Simulation summary

crystal & symmetry & case & functional & remark & result \\
\hline
BaSbO2Cl & Cmcm & - & r²SCAN & - & isochoric specific heat at 298 K 0.332 J/(g K) \\
Cd3BeS4 & I-42m & at 300 K & r²SCAN & - & median free path (heat carriers) 150 nm; median speed (heat carriers) 2.2 km/s; median lifetime (heat carriers) 54 ps \\
ordered CuIn₀.₅Ga₀.₅Se₂ & #82 & - & r²SCAN & - & rms displacement at 298 K (Cu, c) 0.130 Å; rms displacement at 298 K (Cu, perpendicular to c) 0.134 Å; rms displacement at 298 K (In, c) 0.106 Å; rms displacement at 298 K (In, perpendicular to c) 0.109 Å; rms displacement at 298 K (Ga, c) 0.100 Å; rms displacement at 298 K (Ga, perpendicular to c) 0.103 Å \\
CAs₂O₅ & #1 & - & r2SCAN+rVV10 and r2SCAN & signs depend on the cell's orientation & piezoelectric strain coefficient (d21) -0.4 pC/N; piezoelectric strain coefficient (d22) 17.1 pC/N; piezoelectric strain coefficient (d23) -2.7 pC/N; piezoelectric strain coefficient (d24) 10.9 pC/N; piezoelectric strain coefficient (d25) -14.7 pC/N; piezoelectric strain coefficient (d26) -29.0 pC/N \\
SrGe₃S₄ & #6 & temperature: 300 K & r²SCAN & - & median speed (heat carriers along the best direction) 1.5 km/s; median lifetime (heat carriers along the best direction) 3.9 ps \\
Sm₂MnTiO₆ & #14 & temperature: 300 K & r2SCAN+U & - & frequency below which heat is carried (50%) 53 cm-1; frequency below which heat is carried (90%) 181 cm-1 \\
Sr₃Mn₂O₆ & #139 & - & r2SCAN+U and HSE06 & - & electronic permittivity 4.39; ionic permittivity 11.6; refractive index 2.10; birefringence 0.106; reflectance below the gap 0.125; electronic polarisability 18.8 Å³ per formula unit \\
infinite-layer SrCuO2 & P4/mmm & - & r²SCAN & - & net magnetic moment 0.0 μB/atom \\